{"compound": "bixbyite-type Y2O3(111) with 3.1 HCl per nm² adsorbed on the clean surface", "system": "periodic surface cell, 1.94 nm² in area", "method": "r²SCAN+rVV10", "remark": "a rebuilt layer, which a real surface needn't reach; from a provisional projection", "ICOHP(Cl-Y), mean for added Cl bonded to 3 Y [eV]": -2.14, "mean ICOBI per Cl–Y bond, added Cl with 3 Y neighbours": 0.31}